At the optB88-vdW//rev-vdW-DF2 level, Mo–O bond scission in MoO(N(CH3)2)* to form Mo(N(CH3)2)* and O* on Mo(321) (remark: this method puts whole depositions too far uphill) shows a reaction energy E_rxn, non-interacting separate adsorbates of 0.08 eV.
At the transition-state theory on r2SCAN-D4//PBE0-D3(BJ) level, the gas-phase reaction GeCl3(OMe) → GeHCl3 + HCHO (remark: not checked against measurements) shows a log10 of the HPL rate constant k∞ in s⁻¹ at 200 °C of -18.1, a log10 of the HPL rate constant k∞ in s⁻¹ at 300 °C of -12.7 and a log10 of the HPL rate constant k∞ in s⁻¹ at 400 °C of -8.9.
According to LC-ωPBE-D3(BJ)/SMD//B3LYP-D4, the breaking of the Si-O bond in a cluster model of SiO2, SiF3-OSi(OSiH3)3, on reaction with HF in the aqueous phase (associative attack at 1 molar etchant, with 3 more water molecules included explicitly) (remark: this method missed its lab check) has a ΔGRC relative to isolated reactants (T = 25 °C) of 31.5 kJ/mol, a Gibbs energy of activation for TS1 measured from the separated reactants (Si-F formation and H transfer, 25 °C) of 33.3 kJ/mol, a relative free energy ΔG of the adduct IM1 at 25 °C (separated reactants taken as zero) of -7.7 kJ/mol, a relative free energy of TS2 at 25 °C (Si-O bond formation, separated reactants taken as zero) of 14.2 kJ/mol, a free energy of intermediate 2 (an adduct) with respect to the isolated reactants at 25 °C of 5.5 kJ/mol and a Gibbs free energy change for forming the third intermediate (adduct) from the isolated reactants at 25 °C of -3.1 kJ/mol.
According to ωB97M-V without VV10//ωB97X-D3(BJ), gaseous IBr (name: iodine monobromide) (remark: not checked against measurements) has a static isotropic electronic polarizability α_iso of 8.47 Å3.